Calculated properties

| Formula | Space group | Method | Remark | Result |
|---|---|---|---|---|
| Hf₃Co₄Ga | No. 123 | r2SCAN | - | theoretical band-gap energy 0.0 eV |
| AuSi₄P₂ | No. 12 | mBEEF | - | mean density of states in a window of roughly ±0.2 eV centred on EF 0.252 states/eV per atom |
| C5H5NO3 | P-1 | LDA | doubtful | hole effective mass (harmonic mean over directions) 5.023 mₑ |
| ordered W₀.₇₅Mo₀.₂₅N | No. 43 | PET-OMAD-S (machine-learned potential) | - | isotropic aggregate VS 2.823 km s⁻¹; Debye temperature from elastic constants 438.0 K |